r2SCANh run on Sr3Lu4O9 (C2/m) finished: net magnetic moment μ = 0.00 μ_B/atom
r²SCAN run on ZnCo₂Ti₃N₃ (P4/mmm, no. 123) finished: net magnetic moment μ = 0.00 μ_B/atom